DFT results

[RPBE] rock-salt ZrN in Fm-3m, +3% biaxial strain in the (001) plane (remark: without LO-TO splitting): highest optical phonon frequency at Γ = 481 1/cm